| formula | system | functional | remark | Gibbs free energy change for the reaction at 300 °C and 1 bar [kJ/mol] | Gibbs free energy change for the reaction at 400 °C and 1 bar [kJ/mol] |
|---|---|---|---|---|---|
| the gas-phase abstraction Cu(iPr-amd) + CH3 → Cu(CH3CH(CH3)NC(CH2)NCH(CH3)CH3) + CH4 | iPr-amd: N,N'-diisopropylacetamidinate | ωB97M-V//ωB97X-D3(BJ) | this method missed its lab check on transition metals' reaction enthalpies | -29.2 | -28.2 |